Calculated properties

Ta<sub>3</sub>Fe (#223), titanium dopant on a tantalum site (Ti<sub>Ta</sub>), 1 in every 24 substituted
functional: HSE06
mean density of states in a window of roughly ±0.4 eV centred on E<sub>F</sub>: 0.525 states/eV per atom

(11-20) SrPdSb surface (#194), film 11.2 angstroms in thickness
functional: HSE06
mean density of states in a window of roughly ±0.4 eV centred on E<sub>F</sub>: 0.643 states/eV per atom

Fe<sub>2</sub>Rh<sub>5</sub>AuAl<sub>4</sub> (#139)
functional: MACE-MPA-0 (machine-learned potential)
remark: doubtful: it relaxed to a cell whose proportions differ from the given one's by over 8%
Hill-averaged shear modulus G<sub>H</sub>: 64.61 GPa
Young's modulus (Voigt–Reuss–Hill average): 174.2 GPa
Γ-point frequency of the computational cell's topmost phonon branch: 318.7 cm⁻¹
Hill-averaged Poisson ratio: 0.348
v<sub>L</sub> (polycrystal): 5.489 km/s
transverse wave speed c<sub>T</sub> in a polycrystalline solid: 2.649 km/s

(10-10) Ti<sub>3</sub>Mo<sub>3</sub>Al<sub>2</sub> surface (#155), film 4.1 angstroms in thickness
functional: r2SCAN+SOC
remark: doubtful: it includes the strain energy of another functional's geometry
surface energy per unit area: 2.20 J m⁻²